Computed values

| formula | symmetry | theory | result |
|---|---|---|---|
| Na<sub>3</sub>HoI<sub>6</sub> | #5 | r²SCAN+rVV10 | ΔE<sub>f</sub> -1.52 eV per atom |
| AgAtCl<sub>5</sub> | #2 | r²SCAN+rVV10 | calculated band-gap energy 0.10 eV |
| Y<sub>4</sub>CTe<sub>2</sub>Se | #10 | r²SCAN | ε<sub>2</sub> at 0.5 eV excluding the intraband (Drude) term 21; ε<sub>2</sub> at 0.75 eV excluding the intraband (Drude) term 13; ε<sub>2</sub> at 1 eV excluding the intraband (Drude) term 8.7; ε<sub>2</sub> at 1.25 eV excluding the intraband (Drude) term 6.3; ε<sub>2</sub> at 1.5 eV excluding the intraband (Drude) term 6.5; ε<sub>2</sub> at 2 eV excluding the intraband (Drude) term 6.8 |
| Ta<sub>2</sub>NiZn<sub>3</sub> | #194 | r²SCAN | Ta-projected spin moment magnitude from a calculation with spin-orbit coupling 0.27 Bohr magnetons; Ni-projected spin moment magnitude from a calculation with spin-orbit coupling 0.36 Bohr magnetons; total spin moment (SOC included) 1.07 μB per formula unit |